Simulation summary

| Formula | Space group | Theory | Result |
|---|---|---|---|
| Na₄Ca₂SiP₄ | Cc | r²SCAN | electron effective mass perpendicular to the bc plane 0.30 mₑ; me* along b 0.33 mₑ; me*[001] 0.70 mₑ |
| C₈H₂₀N₆NiS₂ | P-1 | r²SCAN+rVV10 | electron effective mass me* at 2° to [101] 2.2 mₑ; conduction-band effective mass 8° off the ac-plane normal 4.7 mₑ; electron effective mass me* at 20° to [10−1] 40 mₑ |
| Ba₂CaIn₂O₆ | I4/mmm | r²SCAN | electron mass m* in the basal (ab) plane 0.28 mₑ; me*[001] 0.72 mₑ |
| PrBS3 | Pna21 | r²SCAN | me*[001] 2.2 mₑ; me*[100] 2.6 mₑ; me* along b 4.0 mₑ |
| Rb₂MgPu₂S₆ | C2/m | r²SCAN+rVV10 | me* along b 7.7 mₑ; me*[100] 11 mₑ |
| LiInPu₂Cl₈ | P2/m | r²SCAN+rVV10 | me* along b 38 mₑ |
| orthorhombic perovskite PrRhO₃ | - | r²SCAN | me*[100] 1.5 mₑ; me*[001] 1.5 mₑ; me* along b 45 mₑ |
| GaRuF6 | R-3 | r²SCAN | me*[001] 46 mₑ |